CoPdZn2 [Fm-3m] | PBEsol | enthalpy of formation: -0.24 eV/atom
Lu<sub>2</sub>Hf<sub>4</sub>O<sub>11</sub> [C2/m, no. 12] | r2SCAN | enthalpy of formation: -3.79 eV/atom
SiF<sub>4</sub> [P4<sub>2</sub>/nmc, no. 137] | r2SCAN+rVV10 | enthalpy of formation: -3.40 eV/atom
La<sub>2</sub>Au<sub>3</sub>Sb [Pmm2, no. 25] | r2SCAN | enthalpy of formation: -0.96 eV/atom
Fe2P-type Pt<sub>2</sub>Ge [P-62m, no. 189] | r2SCAN | enthalpy of formation: -0.36 eV/atom
Ba<sub>2</sub>FeSbO<sub>6</sub> [Cmmm, no. 65] | r2SCAN+U | enthalpy of formation: -2.41 eV/atom
NiScO3 [R3] | r2SCAN+U | enthalpy of formation: -2.39 eV/atom
CrTiO<sub>3</sub> [Pnma, no. 62] | r2SCAN+U | enthalpy of formation: -2.69 eV/atom